{"formula": "monoclinic SrCaPb2TeSeS2", "sg": "No. 6", "xc": "HSE", "mean distance from S to its 6 nearest neighbours [Å]": 3.015, "mean distance from Se to its 6 nearest neighbours [Å]": 3.122}
{"formula": "tetragonal HfTiN2S", "sg": "No. 107", "case": "under biaxial strain of -0.5% in the (001) plane", "xc": "LC-ωPBE+SOC", "computed smallest direct gap [eV]": 6.518, "energy relative to the unstrained cell [meV/atom]": 0.696, "mean in-plane stress, positive in tension [GPa]": -1.247}
{"formula": "LiCd2GaS4", "sg": "I-42m", "case": "on the lattice of LiZn2GaS4", "xc": "HSE06+BSE", "refractive index at 589 nm with excitons": 2.491}
{"formula": "La2AlIn3Te6", "sg": "Cm", "xc": "HSE", "computed band gap [eV]": 0.00}
{"formula": "NaCu2Ag3Cl6", "sg": "C2", "xc": "PET-OMat-S (machine-learned potential)", "energy of formation [eV per atom]": -0.78}
{"formula": "tetragonal Ba2Sc2P2C", "sg": "No. 139", "xc": "GGA-PBEsol", "bulk modulus [GPa]": 49}
{"formula": "GeBi4Te7", "sg": "P-3m1", "case": "+1.5% shear strain between [1-100] and [0001]", "xc": "GFN1-xTB (tight binding)", "remark": "without LO-TO splitting", "top optical phonon [cm⁻¹]": 194}
{"formula": "TeSe3O12", "sg": "P2", "case": "+1.5% shear strain between [001] and [010]", "xc": "HSE", "computed smallest direct gap [eV]": 2.814}
{"formula": "CuAl2", "sg": "P21/m", "xc": "GGA-PBEsol", "electron-phonon coupling constant λ": 0.337, "electrons' mean free path at 300 K [nm]": 15.16}
{"formula": "TiVW", "sg": "P3m1", "xc": "MACE-MPA-0 (machine-learned potential)", "energy of formation [eV per atom]": -0.02}
{"formula": "triclinic AgAlGeSe3S", "sg": "No. 1", "xc": "HSE", "volume [Å³ per atom]": 24.8}
{"formula": "cubic lead dioxide", "sg": "No. 225", "xc": "MS1", "density of states within about 0.2 eV of the Fermi level [states/eV per atom]": 0.293, "mean Fermi velocity [10⁵ m/s]": 2.087, "energy relative to the Pnnm structure [meV/atom]": 136.7}
{"formula": "FeNi5Ga2", "sg": "I4/mmm", "xc": "GGA-PBEsol", "bulk modulus [GPa]": 200}
{"formula": "hexagonal diamond silicon", "case": "under +3% shear between [1-100] and [0001]", "xc": "PET-MAD-S 1.6 (machine-learned potential)", "energy relative to the unstrained cell [meV/atom]": 2.590, "shear stress [GPa]": 1.394}
{"formula": "rhombohedral PbSnTe2", "sg": "No. 160", "case": "under uniaxial strain of +2.4% in the [1-100] direction, other dimensions fixed", "xc": "r2SCAN+rVV10", "energy relative to the unstrained cell [meV/atom]": 3.285, "uniaxial stress, positive in tension [GPa]": 1.268}
{"formula": "tetragonal HfOTe", "sg": "No. 129", "xc": "GGA-PBEsol", "volume [Å³ per atom]": 19.1}